Calculated properties

Q: What does r²SCAN+D3(BJ) give for SSe6TeV4 (Cm)?
A: The formation energy is -0.81 eV atom⁻¹.

Q: What does PBEsol0 give for Cd2Zn6SeSTe6 (Cm)?
A: The calculated direct band gap is 2.170 eV.